DFT results

InGaZnO4 in the amorphous phase, O atom (bonded to 1 Ga and 2 Zn; to 1 In, 1 Ga and 1 Zn without the defect; 2.18 Å from the defect) at an O vacancy (charge +2; the missing O was bonded to 1 In, 1 Ga and 1 Zn; nearest metals Zn at 2.3 Å, In at 2.6 Å, Ga at 2.7 Å, Zn at 3.2 Å and In at 3.4 Å) / DFT-r2SCAN (remark: such values missed their lab check; a learned potential made the glass) / ¹⁷O quadrupole coupling constant (C_Q): 4.57 MHz / quadrupolar asymmetry: 0.61